{"compound": "PtCd5", "space_group": "#189", "method": "DFT (r2SCAN)", "density of states within about 0.2 eV of the Fermi level [states/eV per atom]": 0.275, "Drude plasma energy (mean over directions) [eV]": 7.350, "Drude plasma energy (in the basal plane) [eV]": 7.186, "Drude plasma energy (along c) [eV]": 7.668, "resistivity times mean free path, ρλ (mean over directions) [10⁻¹⁶ Ω m²]": 11.15, "resistivity times mean free path, ρλ (in the basal plane) [10⁻¹⁶ Ω m²]": 11.46}
{"compound": "L12 CrPd3", "space_group": "Pm-3m", "system": "+6.75% shear strain between [110] and [001]", "method": "hybrid DFT (HSE06)", "remark": "not the ground state", "density of states within about 0.2 eV of the Fermi level [states/eV per atom]": 0.613, "spin polarisation near the Fermi level [%]": 44.79, "largest spin moment on one atom [μB]": 3.668, "energy relative to the unstrained cell [meV/atom]": -7.746, "shear stress [GPa]": 5.351}